Task: estimate the r²SCAN+rVV10 result for the (11-20) facet of indium aluminum phosphide InAlP2 (space group #160) (film 9.9 angstroms in thickness).
Answer: conduction band minimum below the vacuum level 4.30 eV

Q: What does PBEsol+D3 give for the (11-20) surface of InGaP2 (space group P3m1) (6.0 Å film)?
A: The conduction band minimum below the vacuum level is 4.40 eV.

Q: What does HSE06@PBE give for 2H-AlN(11-20) surface (film 6.2 angstroms in thickness)?
A: The conduction band minimum below the vacuum level is 2.69 eV.
As measured, AlN (P63mc) has an electron affinity of 1.9 eV.

Task: estimate the HSE06@PBE result for the (111) surface of vacancy-ordered double perovskite Cs2TeCl6 (space group Fm-3m) (12.1 Å film).
Answer: conduction band minimum below the vacuum level 3.06 eV

Task: estimate the r²SCAN result for the (11-20) facet of cadmium zinc sulfide CdZnS2 (space group #156) (film 7.9 angstroms in thickness).
Answer: conduction band minimum below the vacuum level 3.77 eV

Q: What does HSE06@PBE give for a two-dimensional structure of STeW (remark: doubtful)?
A: The conduction band minimum below the vacuum level is 2.83 eV.

Q: What does HSE give for the (100) surface of LiAg2Br3 (space group Cmmm) (8.4 Å film)?
A: The conduction band minimum below the vacuum level is 3.51 eV.

Task: estimate the PBE0@PBE result for the (11-20) facet of calcium lead telluride CaPbTe2 (space group #166) (film 9.0 angstroms in thickness).
Answer: conduction band minimum below the vacuum level 2.66 eV

Task: estimate the HSEsol result for a two-dimensional structure of tungsten molybdenum selenide WMoSe4 (space group #59) (2 monolayers).
Answer: conduction band minimum below the vacuum level 3.80 eV

Q: What does WC give for the (010) surface of In3PAsSb (space group Cm) (4.4 Å film)?
A: The conduction band minimum below the vacuum level is 3.44 eV.

Q: What does r²SCAN give for AuGe2SbTe5(11-20) surface (space group #156) (film 8.6 angstroms in thickness)?
A: The conduction band minimum below the vacuum level is 4.37 eV.

Q: What does GGA-PBEsol give for CsCl-type BrRb(110) surface (film 17.3 angstroms in thickness)?
A: The conduction band minimum below the vacuum level is 1.55 eV.

Q: What does r²SCAN give for a two-dimensional structure of cadmium bromide CdBr2?
A: The conduction band minimum below the vacuum level is 3.66 eV.

Task: estimate the GGA-PBE result for the (100) facet of scandium indium nitride Sc2InN3 (space group #12) (film 14.2 angstroms in thickness).
Answer: conduction band minimum below the vacuum level 3.73 eV

Q: What does GGA-PBEsol give for the (001) facet of moganite (O2Si) (film 3.4 angstroms in thickness)?
A: The conduction band minimum below the vacuum level is 3.68 eV.
In the lab, O2Si (amorphous) shows an electron affinity of 0.9 eV (298 K).

Q: What does HSEsol give for a (001)-oriented film of scandium nitride ScN (around 9 Å in thickness)?
A: The conduction band minimum below the vacuum level is 3.11 eV.

Task: estimate the rev-vdW-DF2 result for a two-dimensional structure of Ge4SSeTe2 (space group #6) (1 ML).
Answer: conduction band minimum below the vacuum level 3.87 eV

Q: What does GGA-PBEsol give for a (110)-oriented film of barium telluride BaTe (approximately 10 Å thick, with Sr on the outermost Ba sites)?
A: The conduction band minimum below the vacuum level is 2.80 eV.

Q: What does HSE give for a two-dimensional structure of As2Se3 (space group #14) (1 ML)?
A: The conduction band minimum below the vacuum level is 3.55 eV.

Q: What does r²SCAN+D3(BJ) give for monoclinic HfO2(001) surface (space group #14) (film 10.5 angstroms in thickness)?
A: The conduction band minimum below the vacuum level is 2.80 eV.
Experimentally, HfO2 (phase not stated) has an electron affinity of 2.5 eV.

Q: What does GGA-PBEsol give for 4H-Ge(0001) surface (space group #194) (19.7 Å film with H-terminated surfaces)?
A: The conduction band minimum below the vacuum level is 4.18 eV.

Q: What does rev-vdW-DF2 give for a sheet of hexagonal GaTe (space group P63/mmc) (2 layers)?
A: The conduction band minimum below the vacuum level is 4.31 eV.

Q: What does HSEsol give for a neutral Te-on-Se antisite in a sheet of ScSbSeTe2 (35-atom cell) (remark: doubtful)?
A: The conduction band minimum below the vacuum level is 4.08 eV.

Task: estimate the GGA-PBEsol result for the (10-10) facet of sodium strontium phosphide NaSrP (space group #189) (film 6.7 angstroms in thickness).
Answer: conduction band minimum below the vacuum level 2.47 eV

Q: What does PBE+D3(BJ) give for a two-dimensional structure of Ga3In3Se4Te2 (space group #8) (1 ML)?
A: The conduction band minimum below the vacuum level is 4.04 eV.

Q: What does WC give for a two-dimensional structure of CdI2-type O2Pt (1 ML)?
A: The conduction band minimum below the vacuum level is 5.55 eV.

Q: What does HSE06@PBE give for the (11-20) facet of beryllium zinc oxide BeZnO2 (space group #156) (film 4.5 angstroms in thickness)?
A: The conduction band minimum below the vacuum level is 3.25 eV.

Task: estimate the revPBE result for O3SiZn(100) surface (space group #12) (film 14.9 angstroms in thickness).
Answer: conduction band minimum below the vacuum level 4.58 eV

Q: What does HSE06@PBE give for the (11-20) surface of Zn2AsI (space group P3m1) (4.2 Å film)?
A: The conduction band minimum below the vacuum level is 2.76 eV.

Q: What does PBE+D3(BJ) give for rock salt ClLi(110) surface (space group #225) (film 3.6 angstroms in thickness)?
A: The conduction band minimum below the vacuum level is 1.81 eV.

Q: What does HSE give for monoclinic wolframite NbO4Sc(001) surface (film 10.1 angstroms in thickness)?
A: The conduction band minimum below the vacuum level is 3.16 eV.

Q: What does GGA-PBEsol give for the (0001) facet of potassium phosphide K3P (space group #194) (film 14.6 angstroms in thickness)?
A: The conduction band minimum below the vacuum level is 1.63 eV.